## MnPt₆Si (P4/mmm)
GGA-PBEsol results
remark: not the ground state
ρ_calc: 17.99 g cm⁻³
mean nearest-neighbour (NN) spacing: 2.721 Å
cell length a: 3.869 Å
length of lattice vector c: 7.729 Å
average of the 12 shortest interatomic distances from the Mn site: 2.747 Å

## rocksalt YAs
r2SCAN meta-GGA results
ρ_calc: 5.506 g cm⁻³
mean nearest-neighbour (NN) spacing: 2.912 Å
cell length a: 5.825 Å
average of the 6 shortest interatomic distances from the As site: 2.912 Å
lab value: density 5.59 g/cm³ (cubic), a = 5.786 Å (NaCl type)

## NaLaHf₂O₆ (P4/mmm)
GGA-PBEsol results
ρ_calc: 7.612 g cm⁻³
mean nearest-neighbour (NN) spacing: 2.188 Å
cell length a: 4.040 Å
length of lattice vector c: 8.219 Å
average of the 6 shortest interatomic distances from the Hf site: 2.045 Å

## TiZn (P6̄m2)
GGA-PBEsol results
ρ_calc: 6.268 g cm⁻³
mean nearest-neighbour (NN) spacing: 2.703 Å
cell length a: 2.703 Å
length of lattice vector c: 4.741 Å
shortest Zn nearest-neighbor distance: 2.703 Å

## YLuAl₂O₆ (I4̄2m)
DFT-LDA results
ρ_calc: 7.124 g cm⁻³
mean nearest-neighbour (NN) spacing: 1.938 Å
cell length a: 5.125 Å
length of lattice vector c: 7.345 Å
average of the 12 shortest interatomic distances from the Y site: 2.590 Å

## GeSi₅C₆ (P3m1)
GGA-PBE results
ρ_calc: 3.637 g cm⁻³
mean nearest-neighbour (NN) spacing: 1.905 Å
cell length a: 3.129 Å
length of lattice vector c: 15.36 Å
average of the 4 shortest interatomic distances from the Ge site: 1.962 Å

## VTaC₂ (R3̄m)
r2SCAN meta-GGA results
ρ_calc: 10.51 g cm⁻³
mean nearest-neighbour (NN) spacing: 2.147 Å
cell length a: 3.071 Å
length of lattice vector c: 14.86 Å
average of the 6 shortest interatomic distances from the V site: 2.130 Å

## MgSnZn₂O₄ (P4̄2m)
GGA-PBE results
ρ_calc: 5.021 g cm⁻³
mean nearest-neighbour (NN) spacing: 2.057 Å
cell length a: 4.851 Å
length of lattice vector c: 4.747 Å
average of the 4 shortest interatomic distances from the Sn site: 2.249 Å

## Ga₄SbAs₂P (P4̄2m)
GGA-PBEsol results
ρ_calc: 5.158 g cm⁻³
mean nearest-neighbour (NN) spacing: 2.441 Å
cell length a: 5.723 Å
length of lattice vector c: 5.715 Å
average of the 4 shortest interatomic distances from the Ga site: 2.479 Å

## Ni (P6₃/mmc), starting from the P63/mmc structure
GGA-PBEsol results
ρ_calc: 9.389 g cm⁻³
mean nearest-neighbour (NN) spacing: 2.445 Å
cell length a: 2.445 Å
length of lattice vector c: 8.019 Å
shortest Ni nearest-neighbor distance: 2.445 Å
lab value: Ni (fcc, Fm-3m): density 8.8 g/cm³ (298 K)

## Ag₂ReMoO₆ (R3̄)
GGA-PBE results
ρ_calc: 8.293 g cm⁻³
mean nearest-neighbour (NN) spacing: 2.078 Å
cell length a: 5.510 Å
length of lattice vector c: 13.57 Å
average of the 3 shortest interatomic distances from the Ag site: 2.599 Å

## rock-salt SnSb (Fm-3m), +1% uniaxial strain along [001]
r2SCAN meta-GGA results
ρ_calc: 6.853 g cm⁻³
mean nearest-neighbour (NN) spacing: 3.065 Å
minimum first-shell distance around Sb: 3.065 Å
d_max from Sb to its first coordination shell: 3.100 Å
average transverse strain: -0.138 %
lab value: unstrained SnSb (B1, Fm-3m): density 6.94 g/cm³

## Cd₂STe (R3m)
GGA-PBEsol results
ρ_calc: 5.449 g cm⁻³
mean nearest-neighbour (NN) spacing: 2.599 Å
cell length a: 4.352 Å
length of lattice vector c: 21.43 Å
average of the 4 shortest interatomic distances from the Cd site: 2.676 Å

## SnCSi₆ (R3m)
GGA-PBEsol results
ρ_calc: 3.335 g cm⁻³
mean nearest-neighbour (NN) spacing: 2.158 Å
cell length a: 7.465 Å
length of lattice vector c: 9.261 Å
average of the 4 shortest interatomic distances from the C site: 2.066 Å

## CuAlSSe (Cc)
GGA-PBEsol results
ρ_calc: 4.244 g cm⁻³
mean nearest-neighbour (NN) spacing: 2.303 Å
cell length a: 7.660 Å
b lattice parameter: 7.660 Å
length of lattice vector c: 6.575 Å
angle β between the conventional lattice vectors a and c: 125.2 degrees

## K6InAuS4 (R-3)
GGA-PBEsol results
ρ_calc: 2.822 g cm⁻³
mean nearest-neighbour (NN) spacing: 2.788 Å
cell length a: 8.537 Å
length of lattice vector c: 18.86 Å
average of the 6 shortest interatomic distances from the K site: 3.330 Å